DFT results

Task: estimate the DFT (PBEsol) result for a Zn atom occupying a Fe lattice site in cubic HfTaFe4 [F-43m] (1/16 substitution).
Answer: DOS near EF (about ±0.4 eV) 1.017 states/eV per atom, spin polarization near the Fermi level -13.12 % and highest spin moment of any atom 1.608 Bohr magnetons

Task: estimate the DFT (PBEsol) result for KSeO4 [P-1].
Answer: formation energy per atom -1.02 eV per atom

Task: estimate the hybrid DFT (HSE06) result for a (10-10) slab of rhombohedral YRh4Ga2Al [R-3m] (6.2 Å thin film) (remark: doubtful: it includes the strain energy of another functional's geometry).
Answer: surface formation energy 1.82 J/m^2

Task: estimate the DFT (PBEsol) result for cubic Sc2CrH6 [Fm-3m].
Answer: formation energy per atom -0.57 eV per atom

Q: What does MS-PBEl give for monoclinic V4Cr3 [Cm]?
A: The DOS near EF (about ±0.2 eV) is 1.000 states/eV per atom.

Q: What does DFT (PBEsol) give for As substituting for Si in Hf3Si2 [P4/mbm] (1 in 12)?
A: The DOS near EF (about ±0.4 eV) is 0.642 states/eV per atom.

Task: estimate the DFT (r2SCAN) result for a (110) slab of tetragonal V4MoIr5 [P4/mmm] (5.8 Å thin film).
Answer: avg. NN distance rNN 2.592 Å, separation of the film's two opposite outermost atomic planes 3.792 Å and shortest interatomic distance d_min 2.556 Å

Task: estimate the SOGGA result for a (001) slab of tetragonal ZrNi2Ge3 [I4/mmm] (11.9 Å thin film).
Answer: work function φ 5.11 eV

Task: estimate the DFT (PBEsol) result for a Pd atom occupying a Co lattice site (5-fold site) in orthorhombic YCo2Ge2 [Cmme] (1/12 substitution).
Answer: substitutional energy -0.46 eV

Task: estimate the hybrid DFT (HSE06) result for orthorhombic Mg3La2YAg3 [Amm2].
Answer: calculated band gap 0.00 eV

Task: estimate the vdW-DF-cx result for a (010)-cut slab of SrNiF4 (thickness t ≈ 7 Å (ordered-cell indices), Br substitution at the outermost F sites).
Answer: calculated band gap 0.59 eV

Q: What does hybrid DFT (HSE06) give for a neutral Ga vacancy in Li2TlGaSe4 [I-4] (64-atom cell)?
A: The average outward breathing displacement of the defect's nearest neighbours is -0.570 Å and the max. displacement of host atoms is 2.687 Å.

Q: What does hybrid DFT (HSE06) give for an As atom occupying a Ge lattice site in orthorhombic GeSi11 [C222] (1/4 substitution)?
A: The substitutional energy is 0.53 eV.

Task: estimate the SevenNet-0 (machine-learned potential) result for neutral antisite Mg on the Co sublattice (site 3 of 4) in trigonal Mg3HfCo8 [P3m1] (relative to the pure elements, supercell of 36 atoms).
Answer: formation energy 0.70 eV

Q: What does HISS give for a (010) slab of orthorhombic Y6Rh5Pd [Cmmm] (7.2 Å thin film)?
A: The work function φ is 3.55 eV.

Task: estimate the DFT (PBEsol) result for a (100) slab of tetragonal Fe7Ir [I4/mmm] (10.1 Å thin film).
Answer: DOS near EF (about ±0.2 eV) 1.032 states/eV per atom, spin polarization near the Fermi level 7.38 % and highest spin moment of any atom 2.715 Bohr magnetons

Task: estimate the r2SCAN+rVV10 result for the neutral Te vacancy (next to 3 Mo) in hexagonal SnMoTe4 [P-6m2] (24-atom supercell).
Answer: DOS near EF (about ±0.4 eV) 0.523 states/eV per atom

Q: What does DFT (PBEsol) give for hexagonal KBaMo6Te6 [P-6] (remark: doubtful)?
A: The DOS near EF (about ±0.4 eV) is 0.340 states/eV per atom.

Task: estimate the DFT (PBEsol) result for a (001) slab of orthorhombic Fe4Co [Fmmm] (9.9 Å thin film).
Answer: surface formation energy 2.88 J/m^2

Q: What does r2SCAN+D4 give for an In atom occupying an Al lattice site (next to 3 P and 1 Si) in trigonal AlSiP [P3m1] (1/18 substitution)?
A: The substitutional energy is 0.66 eV.

Task: estimate the DFT (PBEsol) result for ScTaO4 [I41/a].
Answer: effective mass of electrons 1.64 m₀

Q: What does r2SCAN+D3(BJ)+SOC give for a neutral native In interstitial in trigonal Sc3Ru2In3 [P31m] (24-atom supercell)?
A: The DOS near EF (about ±0.4 eV) is 0.648 states/eV per atom.

Task: estimate the hybrid DFT (HSE06) result for the (010) surface of In2Al3PAs4 [Cm] (8.2 Å film).
Answer: avg. NN distance rNN 2.443 Å, separation of the film's two opposite outermost atomic planes 6.899 Å and shortest interatomic distance d_min 2.319 Å

Task: estimate the DFT (r2SCAN) result for a Li atom occupying a Pd lattice site in tetragonal CaPd4Ge2 [P4_2/mnm] (1/16 substitution).
Answer: DOS near EF (about ±0.4 eV) 0.434 states/eV per atom